According to r2SCAN, CoSbAs (space group Pmn21) has a states at the Fermi level of 0.28 per eV per atom. At the r2SCAN level, YHf2Ga2 (space group P4/mbm) shows a states at Fermi level with spin-orbit coupling of 0.75 per eV per atom. According to r2SCAN+rVV10, Ca3Al2Sb4 (space group Pnnm) has a shear modulus of 27.3 GPa, a Young's modulus of 67.8 GPa, a Poisson ratio of 0.24, a density of 4.22 g/cm³, a hydrostatic bulk modulus of 42.3 GPa and a universal anisotropy index of 0.42. According to r2SCAN, Ta2MoMn (space group Fm-3m) has a unscreened plasma energy of free electrons of 5.59 eV, a lowest plasmon of 15.54 eV, a sunlight absorbed by an opaque piece of 41 %, a daylight through a 10 nm film of 16 % and a mean interband ε2 from 800 to 2500 nm of 33. At the r2SCAN level, Ti3Mn (space group P4/mmm) shows an interband ε2 (0.5 eV) of 78, an interband ε2 (0.75 eV) of 68, an interband ε2 (1 eV) of 38, an interband ε2 (1.25 eV) of 23, an interband ε2 (1.5 eV) of 20 and an interband ε2 (2 eV) of 23. At the r2SCAN level, La2ZnN2 (space group I4/mmm) shows a unscreened plasma energy of free electrons of 4.26 eV, a least unscreened plasma energy over polarisations of 3.56 eV, a lowest plasmon of 3.11 eV, a width of clear window above plasmon of 0.00 eV, a plasmonic quality −ε1/ε2 at 633 nm of 0.19 and a sunlight absorbed by an opaque piece of 54 %. According to r2SCAN, Pd3Cu12Au (space group P4/mmm) has a mean interband ε2 from 800 to 2500 nm of 29. At the r2SCAN level, spinel ZnAl2S4 shows a mean Bader basin volume (Zn) of 13.3 Å³, a mean Bader basin volume (Al) of 4.6 Å³ and a mean Bader basin volume (S) of 25.8 Å³.